Calculated properties

Calculations on Be3Ni3P (space group R3m, rhombohedral) with r²SCAN yield a shear modulus of 91 GPa and a Young's modulus of 233 GPa. Calculations on InBiS (space group C2/m, monoclinic) with r2SCAN+rVV10 yield a volume of 30 Å³ per atom.